DFT results

r2SCAN gives Rh2CoAl (P4/mmm) a formation energy of -0.55 eV per atom.
r2SCAN+rVV10 predicts that Ce3 Na3 Pu1 S8 (R-3m, #166) has a formation energy of -2.01 eV per atom.
r2SCAN+rVV10 gives K2 Np1 S4 Sn1 (P2/m, #10) a formation energy of -1.44 eV per atom.
r2SCAN gives Ni2 Pt1 (Immm, #71) a formation energy of -0.09 eV per atom.
r2SCAN+rVV10 gives Ag1 Cl6 K1 Mg2 (C2/c, #15) a formation energy of -1.84 eV per atom.
r2SCAN predicts that Mn1 Na3 S8 Y3 (R-3m, #166) has a formation energy of -1.81 eV per atom.
r2SCAN gives Ba1 O7 Sn2 Zn2 (I4/mmm, #139) a formation energy of -1.96 eV per atom.
r2SCAN gives Cu1 F4 Li2 (P4122, #91) a formation energy of -2.59 eV per atom.